DFT results

- LiMg2Pt in #225: DFT-r2SCAN mass per unit volume 6.41 g cm⁻³, cohesive energy (E_coh) 3.32 eV atom⁻¹, DOS(EF) 0.35 per eV per atom